Crystal & Case & Theory & Remark & Lower limit of log10 of the uptake rate on Ir(111) over that on Si3N4 (250 °C) & Lower limit of log10 of the uptake rate on Ir(111) over that on Si3N4 (400 °C) & Lower limit of log10 of the uptake rate on Ir(111) over that on Si3N4 (550 °C) & Upper limit of log10 of the uptake rate on Ir(111) over that on Si3N4 (250 °C) & Upper limit of log10 of the uptake rate on Ir(111) over that on Si3N4 (400 °C) & Upper limit of log10 of the uptake rate on Ir(111) over that on Si3N4 (550 °C) \\
\hline
pristine Ir(111) compared with an amorphous Si$_3$N$_4$ surface carrying 4.3 NH$_2$ and 4.3 NH groups per nm² & initial uptake of MoF6 with no inhibitor, precursor partial pressure 10 Pa & transition-state theory on rev-vdW-DF2//r2SCAN+rVV10 (no better than guessing on published processes) & this method missed its lab check on sticking probabilities; first steps on ideal surfaces, not a film's selectivity; one patch of a glass that a learned potential made; the limits are for a further step that takes 1 s or no time; the slab has a lower form; this approach missed its lab check on selectivity; uptake on Ir(111) is rough & -13.8 & -13.1 & -12.7 & -1.8 & -1.1 & -0.7 \\